Computed values

Crystal, Space group, Functional, Volume [Å³/atom]
rhombohedral ordered In₀.₅Al₀.₅As₀.₅Sb₀.₅, "R3m, rhombohedral", MACE-MPA-0 (machine-learned potential), 29.6